PBEsol on HSE06 geometries run on wurtzite GaN (P63mc), Mn on Ga's site next to interstitial H, charge +1, spin 2, about Cs symmetry, nucleus: Ga with 4 N at 1.93 to 1.95 Å, 3.32 Å from the atom with the most spin, mean of 2 alike finished: nuclear quadrupole coupling constant (NQCC) of gallium-69 = -5.64 MHz, net spin within the atom's Voronoi cell = 0.014 electrons
DD-PBE0 on HSE06 geometries run on monoclinic gallium(III) oxide, Al_Ga-Fe_Ga, charge +1, spin 2, on the Ga site with 6 O at a mean 2.00 Å and the Ga site with 6 O at a mean 2.00 Å, about C1 symmetry, nucleus: Ga with 4 O at 1.82 to 1.90 Å, 3.29 Å from the atom with the most spin (remark: the ground state is unsure) finished: nuclear quadrupole coupling constant (NQCC) of gallium-69 = 21.1 MHz, net spin within the atom's Voronoi cell = 0.005 electrons